Simulation summary

## melt-quenched amorphous InGaZnO₄ (quench rate 270 K/ps), Zn atom (bonded to 4 O; 3.78 Å from the defect) at an O vacancy with one H 4.0 Å away (charge +1; as H on metal; the missing O was bonded to 1 In and 2 Zn; the metals nearest to the vacant site are Zn at 1.8 Å, In at 2.2 Å, Zn at 2.3 Å, In at 2.8 Å and Ga at 3.1 Å)
LAK on r²SCAN geometries results
remark: such values missed their lab check; a learned potential made the glass; includes a lasting rearrangement of the glass
⁶⁷Zn quadrupolar coupling constant C_Q: 32.7 MHz

## amorphous In-Zn oxide (In:Zn = 1:5), Zn atom (bonded to 4 O; 3.62 Å from the defect) at interstitial H (charge -1; as a hydroxyl; nearest metals Zn at 2.5 Å, Zn at 2.5 Å, Zn at 2.6 Å, Zn at 2.7 Å and In at 2.9 Å)
DFT-r2SCAN results
remark: such values missed their lab check; a learned potential made the glass; it may ionize in a larger cell; metals trap two of the electrons, and in HSE06 such forms are almost never as stable as charge +1; includes a lasting rearrangement of the glass
⁶⁷Zn quadrupolar coupling constant C_Q: 24.2 MHz
EFG asymmetry parameter η: 0.23

## a-InGaZnO (In:Ga:Zn = 2:1:3), Zn atom (bonded to 5 O at 1.95 to 2.43 Å), defect-free, quenched sample 7
HSE06 on r²SCAN geometries results
remark: such values missed their lab check; a learned potential made the glass
⁶⁷Zn quadrupolar coupling constant C_Q: -31.0 MHz

## amorphous Ga-Zn-O with Ga:Zn = 1:1, Zn atom (bonded to 4 O; 3.26 Å from the defect) at interstitial H (charge +1; as a hydroxyl; nearest metals Zn at 2.4 Å, Zn at 2.5 Å, Zn at 2.5 Å, Ga at 3.0 Å and Zn at 3.0 Å)
HSE06 on r²SCAN geometries results
remark: such values missed their lab check; a learned potential made the glass; the sign means little, as η is near 1
⁶⁷Zn quadrupolar coupling constant C_Q: -30.8 MHz

## a-InGaZnO (In:Ga:Zn = 3:2:1), Zn atom (bonded to 4 O and 1 H; to 5 O without the defect; 2.11 Å from the defect) at an O vacancy holding one H (charge -1; as H on metal; the missing O was bonded to 2 In, 1 Ga and 1 Zn; nearest metals Ga at 1.9 Å, Zn at 2.1 Å, In at 2.2 Å, In at 2.4 Å and In at 3.6 Å)
HSE06 on r²SCAN geometries results
remark: such values missed their lab check; a learned potential made the glass; it may ionize in a larger cell; metals trap two of the electrons, and in HSE06 such forms are almost never as stable as charge +1
⁶⁷Zn quadrupolar coupling constant C_Q: 19.0 MHz

## amorphous In-Zn-O with In:Zn = 2:1, Zn atom (neighbours O at 1.94, 1.95 and 1.99 Å; H at 1.80 Å; nearest metal Zn at 2.92 Å; 1.8 Å from the defect) at an O vacancy holding one H (charge -1; as H on metal; the missing O was bonded to 2 In and 2 Zn; nearest metals Zn at 1.8 Å, In at 1.8 Å, Zn at 2.3 Å, In at 2.3 Å and Zn at 3.3 Å)
LAK on r²SCAN geometries results
remark: such values missed their lab check; a learned potential made the glass; the structure isn't a minimum in HSE06; it may ionize in a larger cell; metals trap two of the electrons, and in HSE06 such forms are almost never as stable as charge +1
⁶⁷Zn quadrupolar coupling constant C_Q: 31.7 MHz
EFG asymmetry parameter η: 0.51

## a-InGaZnO (In:Ga:Zn = 1:1:4), Zn atom (bonded to 4 O; 3.94 Å from the defect) at an O vacancy (charge +2; the missing O was bonded to 1 Ga and 2 Zn; nearest metals Zn at 2.1 Å, Zn at 2.3 Å, Ga at 2.9 Å, Zn at 3.1 Å and Zn at 3.2 Å)
DFT-r2SCAN results
remark: such values missed their lab check; a learned potential made the glass
⁶⁷Zn quadrupolar coupling constant C_Q: -11.0 MHz
EFG asymmetry parameter η: 0.83

## amorphous Ga-Zn-O with Ga:Zn = 1:5, Zn atom (bonded to 4 O; to 5 O without the defect; 2.38 Å from the defect) at an O vacancy holding one H (charge +1; as H on metal; the missing O was bonded to 4 Zn; nearest metals Zn at 1.9 Å, Zn at 2.0 Å, Zn at 2.0 Å, Zn at 2.4 Å and Zn at 3.1 Å)
HSE06 on r²SCAN geometries results
remark: such values missed their lab check; a learned potential made the glass
⁶⁷Zn quadrupolar coupling constant C_Q: 17.7 MHz